DFT results

Q: What does PBEsol give for interstitial O at the Σ11 (113)[1-10] symmetric tilt grain boundary in L12 Al3Sc (0.9 solute atoms per nm²) (remark: not checked against measurements)?
A: The segregation energy relative to the equivalent site in bulk Al3Sc (negative if bound), most stable site is -1.04 eV.